Simulation summary

* ordered Sc0.5In0.25Al0.25N (P4mm, No. 99): mBJ directionally averaged hole effective mass (harmonic mean) 0.664 m_e
* SnLi2K2Se4 (C2/m, No. 12): HSE12 (remark: doubtful) directionally averaged hole effective mass (harmonic mean) 0.696 m_e
* ordered ZnSi0.25Ge0.75N2 (P1, No. 1): r²SCAN directionally averaged hole effective mass (harmonic mean) 0.685 m_e, ω_max(Γ) of the simulation cell 850.1 cm^-1, ZnSiN2–ZnGeN2 mixing energy (Pna21 endmembers as reference) 3.945 meV atom⁻¹
* Ga3Tl2P3S3 (Pm, No. 6): PBEsol+D3 directionally averaged hole effective mass (harmonic mean) 0.661 m_e
* SnZrS2Se2 (P-3m1, No. 164): BEEF-vdW (remark: doubtful: the gap is so narrow that the bands may be inverted) directionally averaged hole effective mass (harmonic mean) 0.277 m_e
* BiTa2Na3O9 (P-3m1, No. 164): PBEsol (remark: doubtful) directionally averaged hole effective mass (harmonic mean) 1.526 m_e
* ScGa2Al2N5 (R3m): AM05 directionally averaged hole effective mass (harmonic mean) 0.716 m_e
* ZnHgS2 (P3m1): PBEsol+U+D4 (remark: doubtful: the gap is so narrow that the bands may be inverted) directionally averaged hole effective mass (harmonic mean) 0.170 m_e
* ordered Mg0.2Hg0.8S0.8Se0.2 (R3m, No. 160): EV93 directionally averaged hole effective mass (harmonic mean) 0.181 m_e
* InNaRb2I2Cl2 (P2/m, No. 10): PBEsol directionally averaged hole effective mass (harmonic mean) 1.433 m_e, GH 6.49 GPa, Young's modulus (Voigt–Reuss–Hill average) 17.03 GPa, ω_max(Γ) of the simulation cell 165.2 cm^-1, polycrystalline Poisson's ratio ν (Hill average) 0.313, vL (polycrystal) 2.598 km/s
* SnAu2BaSe4 (I222, No. 23): rSCAN directionally averaged hole effective mass (harmonic mean) 0.545 m_e
* Al2B4N5Sb (R3, No. 146): r²SCAN directionally averaged hole effective mass (harmonic mean) 1.294 m_e, GH 102.8 GPa, Young's modulus (Voigt–Reuss–Hill average) 258.4 GPa, stiffness matrix element C11 440.3 GPa, stiffness matrix element C12 129.7 GPa